amorphous InGaO_x (In/Ga = 1/2), Ga atom (bonded to 5 O at 1.82 to 2.31 Å), defect-free, melt-quenched sample 3 | HSE06 on r2SCAN geometries (remark: such values missed their lab check; a learned potential made the glass) | ⁷¹Ga quadrupolar coupling constant C_Q -29.9 MHz
amorphous GaZnO_x (Ga/Zn = 2/1), Ga atom (with a share of the trapped electrons; neighbours O at 1.87, 1.89 and 1.94 Å; nearest metal Ga at 2.67 Å; 1.43 Å from the defect) at an O vacancy (charge 0; the missing O was bonded to 2 Ga and 1 Zn; nearest metals Ga at 1.4 Å, Ga at 1.7 Å, Zn at 2.1 Å, Ga at 3.5 Å and Ga at 3.8 Å) | LAK on r2SCAN geometries (remark: such values missed their lab check; a learned potential made the glass; the sign means little, as η is near 1) | ⁷¹Ga quadrupolar coupling constant C_Q -13.8 MHz | η$_{Q}$ 0.81
amorphous GaZnO_x (Ga/Zn = 5/1), Ga atom (neighbours O at 1.82, 1.87, 1.94, 1.95 and 2.05 Å; nearest metal Ga at 2.85 Å; 3.02 Å from the defect) at an O vacancy (charge +2; the missing O was bonded to 3 Ga; nearest metals Ga at 2.6 Å, Ga at 2.7 Å, Ga at 2.8 Å, Ga at 3.0 Å and Ga at 3.4 Å) | HSE06 on r2SCAN geometries (remark: such values missed their lab check; a learned potential made the glass; the sign means little, as η is near 1) | ⁷¹Ga quadrupolar coupling constant C_Q -14.6 MHz | η$_{Q}$ 0.91
a-Ga$_{2}$O$_{3}$, Ga atom (bonded to 5 O; to 4 O without the defect; 3.72 Å from the defect) at interstitial H (charge -1; as H on metal; nearest metals Ga at 1.5 Å, Ga at 2.6 Å, Ga at 3.4 Å, Ga at 3.4 Å and Ga at 3.5 Å) | r2SCAN (remark: such values missed their lab check; a learned potential made the glass; usually not the lowest form at this charge) | ⁷¹Ga quadrupolar coupling constant C_Q 19.5 MHz | η$_{Q}$ 0.73
amorphous GaZnO_x (Ga/Zn = 1/1), Ga atom (bonded to 4 O; to 5 O without the defect; 3.94 Å from the defect) at an O vacancy holding one H (charge +1; as H on metal; the missing O was bonded to 1 Ga and 3 Zn; nearest metals Zn at 2.0 Å, Zn at 2.0 Å, Ga at 2.1 Å, Zn at 2.1 Å and Ga at 3.2 Å) | LAK on r2SCAN geometries (remark: such values missed their lab check; a learned potential made the glass) | ⁷¹Ga quadrupolar coupling constant C_Q 32.3 MHz
amorphous Ga-Zn oxide (Ga:Zn = 1:2), Ga atom (bonded to 4 O at 1.83 to 1.88 Å) (the lower in coupling of 2 such), defect-free, quenched sample 6 | HSE06 on r2SCAN geometries (remark: such values missed their lab check; a learned potential made the glass) | ⁷¹Ga quadrupolar coupling constant C_Q -13.2 MHz
amorphous indium gallium zinc oxide with an atomic ratio of In:Ga:Zn = 1:2:1, Ga atom (bonded to 4 O; 3.24 Å from the defect) at an O vacancy holding two H (charge 0; as two H on metals; the missing O was bonded to 1 In, 1 Ga and 1 Zn; nearest metals Zn at 1.8 Å, Ga at 2.1 Å, In at 2.6 Å, Ga at 3.1 Å and Ga at 3.2 Å) | r2SCAN (remark: such values missed their lab check; a learned potential made the glass) | ⁷¹Ga quadrupolar coupling constant C_Q -8.6 MHz | η$_{Q}$ 0.76
amorphous indium gallium zinc oxide with an atomic ratio of In:Ga:Zn = 1:4:1, Ga atom (bonded to 4 O at 1.81 to 1.88 Å) (the higher in coupling of 2 such), defect-free, melt-quenched sample 4 | r2SCAN (remark: such values missed their lab check; a learned potential made the glass) | ⁷¹Ga quadrupolar coupling constant C_Q 23.3 MHz | η$_{Q}$ 0.29
a-InGaZnO$_{4}$ (low density, 5.53 g/cc), Ga atom (bonded to 5 O; 2.42 Å from the defect) at two interstitial H from a split H2 (charge 0; as one H on metal and a hydroxyl; the metals nearest to either H are Zn at 1.6 Å, Ga at 2.4 Å, Zn at 2.5 Å, Ga at 2.6 Å and Zn at 2.7 Å) | r2SCAN (remark: such values missed their lab check; a learned potential made the glass) | ⁷¹Ga quadrupolar coupling constant C_Q 18.9 MHz | η$_{Q}$ 0.69
amorphous indium gallium zinc oxide with an atomic ratio of In:Ga:Zn = 2:3:1, Ga atom (bonded to 4 O at 1.80 to 1.90 Å), defect-free, melt-quenched sample 5 | r2SCAN (remark: such values missed their lab check; a learned potential made the glass) | ⁷¹Ga quadrupolar coupling constant C_Q -15.2 MHz | η$_{Q}$ 0.24
amorphous In-Ga oxide (In:Ga = 2:1), Ga atom (neighbours O at 1.82, 1.84 and 1.90 Å; H at 1.57 Å; nearest metal In at 3.04 Å; 1.57 Å from the defect) at an O vacancy holding one H (charge +1; as H on metal; the missing O was bonded to 2 In and 2 Ga; nearest metals In at 1.9 Å, Ga at 2.0 Å, In at 2.1 Å, Ga at 2.9 Å and Ga at 3.6 Å) | r2SCAN (remark: such values missed their lab check; a learned potential made the glass; includes a lasting rearrangement of the glass) | ⁷¹Ga quadrupolar coupling constant C_Q 18.8 MHz | η$_{Q}$ 0.29
amorphous In-Ga-Zn oxide (In:Ga:Zn = 1:3:2), Ga atom (bonded to 4 O at 1.80 to 1.86 Å) (the higher in coupling of 2 such), defect-free, quenched sample 6 | r2SCAN (remark: such values missed their lab check; a learned potential made the glass) | ⁷¹Ga quadrupolar coupling constant C_Q 7.5 MHz | η$_{Q}$ 0.78
amorphous indium gallium zinc oxide with an atomic ratio of In:Ga:Zn = 1:3:6, Ga atom (bonded to 4 O; 3.36 Å from the defect) at interstitial H (charge -1; as a hydroxyl; nearest metals Zn at 2.3 Å, Zn at 2.3 Å, Zn at 2.6 Å, Zn at 2.7 Å and In at 2.8 Å) | LAK on r2SCAN geometries (remark: such values missed their lab check; a learned potential made the glass; metals trap two of the electrons, and in HSE06 such forms are almost never as stable as charge +1) | ⁷¹Ga quadrupolar coupling constant C_Q -19.0 MHz
amorphous InGaO_x (In/Ga = 1/1), Ga atom (bonded to 4 O at 1.85 to 1.90 Å), defect-free, melt-quenched sample 6 | HSE06 on r2SCAN geometries (remark: such values missed their lab check; a learned potential made the glass) | ⁷¹Ga quadrupolar coupling constant C_Q -15.0 MHz
amorphous indium gallium zinc oxide with an atomic ratio of In:Ga:Zn = 5:1:6, Ga atom (neighbours O at 1.85, 1.86 and 1.93 Å; H at 1.58 Å; nearest metal In at 3.05 Å; 1.58 Å from the defect) at an O vacancy holding one H (charge +1; as H on metal; the missing O was bonded to 2 In and 1 Ga; nearest metals Ga at 1.8 Å, In at 2.5 Å, In at 2.5 Å, Zn at 3.2 Å and In at 3.6 Å) | LAK on r2SCAN geometries (remark: such values missed their lab check; a learned potential made the glass) | ⁷¹Ga quadrupolar coupling constant C_Q -20.2 MHz | η$_{Q}$ 0.79
amorphous InGaO_x (In/Ga = 1/5), Ga atom (bonded to 4 O; 3.61 Å from the defect) at an O vacancy (charge +2; the missing O was bonded to 1 In and 2 Ga; nearest metals Ga at 2.1 Å, Ga at 2.4 Å, In at 2.5 Å, Ga at 3.6 Å and Ga at 3.6 Å) | HSE06 on r2SCAN geometries (remark: such values missed their lab check; a learned potential made the glass; includes a lasting rearrangement of the glass) | ⁷¹Ga quadrupolar coupling constant C_Q -22.2 MHz
amorphous InGaO_x (In/Ga = 3/1), Ga atom (bonded to 6 O; 3.85 Å from the defect) at interstitial H (charge -1; as H on metal; nearest metals In at 1.8 Å, In at 2.1 Å, In at 2.3 Å, In at 2.8 Å and In at 3.5 Å) | r2SCAN (remark: such values missed their lab check; a learned potential made the glass; usually not the lowest form at this charge) | ⁷¹Ga quadrupolar coupling constant C_Q 10.9 MHz | η$_{Q}$ 0.52
amorphous Ga-Zn oxide (Ga:Zn = 1:5), Ga atom (bonded to 4 O; 3.60 Å from the defect) at an O vacancy with one H 2.3 Å away (charge -1; as H on metal; the missing O was bonded to 2 Ga and 1 Zn; the metals nearest to the vacant site are Ga at 1.6 Å, Ga at 1.8 Å, Zn at 2.5 Å, Zn at 2.9 Å and Zn at 3.3 Å) | r2SCAN (remark: such values missed their lab check; a learned potential made the glass; metals trap two of the electrons, and in HSE06 such forms are almost never as stable as charge +1) | ⁷¹Ga quadrupolar coupling constant C_Q -15.4 MHz | η$_{Q}$ 0.45
amorphous indium gallium zinc oxide with an atomic ratio of In:Ga:Zn = 3:2:1, Ga atom (bonded to 4 O; 3.74 Å from the defect) at an O vacancy (charge 0; the missing O was bonded to 3 In and 1 Zn; nearest metals In at 1.9 Å, Zn at 1.9 Å, In at 2.1 Å, In at 3.2 Å and Zn at 3.5 Å) | r2SCAN (remark: such values missed their lab check; a learned potential made the glass; it may ionize in a larger cell) | ⁷¹Ga quadrupolar coupling constant C_Q 15.7 MHz | η$_{Q}$ 0.30
amorphous In-Ga-Zn oxide (In:Ga:Zn = 1:1:2), Ga atom (bonded to 4 O; 3.81 Å from the defect) at an O vacancy holding one H (charge -1; as H on metal; the missing O was bonded to 2 Ga and 1 Zn; nearest metals Ga at 1.5 Å, Ga at 1.7 Å, Zn at 2.1 Å, Zn at 3.2 Å and Zn at 3.4 Å) | HSE06 on r2SCAN geometries (remark: such values missed their lab check; a learned potential made the glass; metals trap two of the electrons, and in HSE06 such forms are almost never as stable as charge +1) | ⁷¹Ga quadrupolar coupling constant C_Q -8.8 MHz
amorphous In-Ga-Zn oxide (In:Ga:Zn = 4:1:1), Ga atom (bonded to 4 O; 3.14 Å from the defect) at interstitial H (charge -1; as H on metal; nearest metals Ga at 1.6 Å, Zn at 1.8 Å, In at 2.5 Å, Zn at 2.7 Å and Ga at 3.1 Å) | r2SCAN (remark: such values missed their lab check; a learned potential made the glass; usually not the lowest form at this charge; includes a lasting rearrangement of the glass; the sign means little, as η is near 1) | ⁷¹Ga quadrupolar coupling constant C_Q -12.0 MHz | η$_{Q}$ 0.98